{"formula": "Ti8Ru3Si5", "sg": "I422, no. 97", "xc": "r²SCAN", "mass density [g/cm3]": 5.79, "E_hull (compound itself excluded from the hull) [meV per atom]": 114, "cohesive energy per atom [eV per atom]": 5.72, "D(EF) [per eV per atom]": 0.67}
{"formula": "CeNiC2", "sg": "Amm2, no. 38", "xc": "r²SCAN", "mass density [g/cm3]": 7.02, "E_hull (compound itself excluded from the hull) [meV per atom]": -47, "cohesive energy per atom [eV per atom]": 6.30, "D(EF) [per eV per atom]": 0.45}
{"formula": "SrPtIn4", "sg": "Cmcm", "xc": "r²SCAN", "mass density [g/cm3]": 8.34, "E_hull (compound itself excluded from the hull) [meV per atom]": -1, "cohesive energy per atom [eV per atom]": 3.46, "D(EF) [per eV per atom]": 0.32}
{"formula": "Mn2Co2C", "sg": "P4/mmm, no. 123", "xc": "r²SCAN", "mass density [g/cm3]": 7.08, "cohesive energy per atom [eV per atom]": 4.68, "D(EF) [per eV per atom]": 0.42}